Calculated properties

Task: estimate the rVV10 result for Hf2ZrTiS4Se4 (C2/m) (remark: doubtful: the cell and its end members may not have kept one structure).
Answer: E_mix (ref. HfZrS2Se2 and HfTiS2Se2, both P2/m) 4.902 meV per atom